Calculated properties

## Cl at the Σ5 (210)[001] symmetric tilt grain boundary in fcc Ir, substituting for Ir 0.8 Å from the boundary plane, one solute atom per 0.83 nm²
r2SCAN results
remark: this method missed its lab check
E_seg vs. substitutional solute in bulk Ir (E_seg < 0: segregation favored): -1.84 eV